Simulation summary

- MgH2OCl2 in Pnma, (001) surface, 16.9 Å film: PBEsol+D3(BJ) (remark: doubtful: it includes the strain energy of another functional's geometry) surface energy per unit area 1.05 J m⁻²
- Mn3Ga4 in R-3m, (10-11) surface, 3.5 Å film: hybrid DFT (HSE06) (remark: doubtful: it includes the strain energy of another functional's geometry) surface energy per unit area 0.83 J m⁻²
- Au2Ag8In in C2/m, (001) surface, 12.5 Å film: hybrid DFT (HSE06) (remark: doubtful: it includes the strain energy of another functional's geometry) surface energy per unit area 1.01 J m⁻²
- Ru4ScZr3 (10-10) in R-3m, 5.3 Å film: DFT (r2SCAN) surface energy per unit area 2.44 J m⁻²
- Hf2Ti3CN4 in I4mm, (110) surface, 4.4 Å film: hybrid DFT (HSE06) (remark: doubtful: it includes the strain energy of another functional's geometry) surface energy per unit area 1.59 J m⁻²
- BaGa4Pd2Rh (11-20) in R-3m, 10.6 Å film: r²SCAN+D3(BJ)+SOC (remark: doubtful: it includes the strain energy of another functional's geometry) surface energy per unit area 1.18 J m⁻²
- BaGa3Ni (100) in I4mm, 4.4 Å film: r²SCAN+rVV10 (remark: doubtful: it includes the strain energy of another functional's geometry) surface energy per unit area 0.98 J m⁻²
- Ag2LaPd5 (100) in I4/mmm, 4.2 Å film: DFT (r2SCAN) surface energy per unit area 1.29 J m⁻²
- BiFeSc4 (010) in C2/c, 12.4 Å film: DFT (r2SCAN) surface energy per unit area 0.65 J m⁻²
- Cu2O5Sr3 (010) in Immm, 3.9 Å film: GAM (remark: doubtful: it includes the strain energy of another functional's geometry) surface energy per unit area 0.81 J m⁻²
- NiAs-type MgTe in P63/mmc, (11-20) surface, 10.5 Å film: DFT (PBEsol) surface energy per unit area 0.52 J m⁻²
- BiHfO6Sr2 (010) in P21/c, 11.9 Å film: r²SCAN+rVV10 surface energy per unit area 0.89 J m⁻²
- CsCl-type LaAg in Pm-3m, (110) surface, 10.6 Å film: DFT (PBEsol) surface energy per unit area 0.82 J m⁻²
- C3Ti2W2 (001) in C2/m, 5.1 Å film: r²SCAN+SOC (remark: doubtful: it includes the strain energy of another functional's geometry) surface energy per unit area 2.73 J m⁻²
- Ca2Ga6La (10-10) in P6/mmm, 6.4 Å film: PET-MAD-S 1.6 (machine-learned potential) surface energy per unit area 1.17 J m⁻²
- Cu5Sn in Cmmm, (100) surface, 7.6 Å film: DFT (PBEsol) surface energy per unit area 1.40 J m⁻²
- NNbO3Zr (100) in P21, 14.9 Å film: LDA (VWN) (remark: doubtful: it includes the strain energy of another functional's geometry) surface energy per unit area 1.50 J m⁻²
- Br6Na3Sm (11-20) in R-3, 3.7 Å film: PBEsol+SOC surface energy per unit area 0.16 J m⁻²
- CaInNSr (001) in Cmcm, 14.8 Å film: PET-MAD-S 1.6 (machine-learned potential) surface energy per unit area 0.66 J m⁻²
- Ni6Pt5V (001) in Immm, 11.3 Å film: hybrid DFT (HSE06) (remark: doubtful: it includes the strain energy of another functional's geometry) surface energy per unit area 1.98 J m⁻²
- Rh5Pt3 in P4/mmm, (110) surface, 7.7 Å film: PET-OMAD-S (machine-learned potential) surface energy per unit area 2.45 J m⁻²
- CuIn3Sr (100) in I4mm, 6.7 Å film: DFT (PBEsol) surface energy per unit area 0.81 J m⁻²
- CaNiO3 in R-3c, (11-20) surface, 8.0 Å film: DFT (r2SCAN) surface energy per unit area 1.17 J m⁻²
- IrPd5 (11-20) in P-6m2, 6.8 Å film: hybrid DFT (HSE06) (remark: doubtful: it includes the strain energy of another functional's geometry) surface energy per unit area 1.62 J m⁻²